DFT results

Formula & Space group & Case & Method & Remark & Result \\
\hline
Au2Cu & Cmcm & - & GGA-PBEsol & - & DOS near E_F (about ±0.2 eV) 0.276 states/eV per atom \\
TiFeNiGa & F-43m & - & r2SCAN meta-GGA & not the ground state & DOS near E_F (about ±0.2 eV) 0.428 states/eV per atom; Fermi velocity averaged over the Fermi surface 3.561 10⁵ m/s; spin polarisation of the electronic states near the Fermi level 48.75 %; G_VRH 85.98 GPa; Young's modulus (Voigt–Reuss–Hill average) 220.0 GPa; single-crystal elastic constant C11 242.8 GPa \\
NiCu6In & P-6m2 & - & PET-OMat-S (machine-learned potential) & - & K_0 136 GPa \\
Y4SnPTe2 & Imma & C2/m order with 62% unlike pairs & GGA-PBEsol & - & DOS near E_F (about ±0.4 eV) 0.286 states/eV per atom; G_VRH 40.82 GPa; Young's modulus (Voigt–Reuss–Hill average) 102.3 GPa; Γ-point frequency of the computational cell's topmost phonon branch 206.8 cm-1; configurational energy relative to the ordered P2/m structure containing 46% unlike pairs 71.20 meV atom⁻¹; Poisson's ratio ν_H in the Hill approximation 0.253 \\